Computed values

Formula & Space group & Theory & Remark & E_form [eV atom⁻¹] \\
\hline
In4TeS3 & Pm, #6 & PBEsol+D3 & doubtful: it includes the strain energy of another functional's geometry & -0.54 \\
K2AuI2Br3 & P1, #1 & r2SCAN & - & -1.15 \\
Zr3ZnO & Cmcm, #63 & PBEsol & - & -1.29 \\
SrCuGa2Al & I-4m2, #119 & MS-B86bl & doubtful: it includes the strain energy of another functional's geometry & -0.35 \\